Computed values

Ta₂Nb₂Cr₃ (space group P3m1, no. 156) was studied in LDA (remark: doubtful: it includes the strain energy of another functional's geometry), where its energy of mixing from Ta4Cr3 and Nb4Cr3 in the P6/mmm structure equals -0.101 meV/atom.